Computed values

O interstitial near the amorphous HfO₂/amorphous InGaZnO₄ interface, 3.2 Å into the amorphous HfO2 from interface 2, bonded to 1 Hf + 1 O at charge +2, bonded to 1 Ga + 2 In + 1 Zn at charge -2, Fermi level at the VBM of amorphous InGaZnO4, against O2 molecules; DFT-r2SCAN (remark: one site in one model; the defect moves or rebonds away from this site; not converged with the cell's size; its depth differs with its charge; not checked against measurements); formation energy (charge -2) 2.22 eV
V_N near the Si₃N₄/GaN interface on the polar faces of GaN, 1.4-Å depth in GaN relative to interface 1, (0001) (Ga-polar) GaN face adjoining Si₃N₄, bonded to 4 Ga atoms; TASK (remark: one site in one model; a lower state of another sort isn't counted; the same calculation in HSE06 missed its lab check); effective correlation energy U (charge 0) 0.19 eV
CH₂CHC* → CHCHC* + H* on Rh(100); r²SCAN+rVV10//rev-vdW-DF2 (remark: not checked against measurements); reaction energy (each species adsorbed separately) 0.07 eV
4H-SiC (P63mc), N on C's site next to P on C's site, in its lowest form at each charge; DD-r²SCAN (remark: the pair may not be bound; its two charges lie on unlike sites or axes; not checked against measurements); transition level above valence band (+2/+1) 2.71 eV; pressure coefficient of the transition level's height above the valence band (+2/+1) 4 meV/GPa; pressure coefficient of the transition level's depth below the conduction band (+2/+1) -1 meV/GPa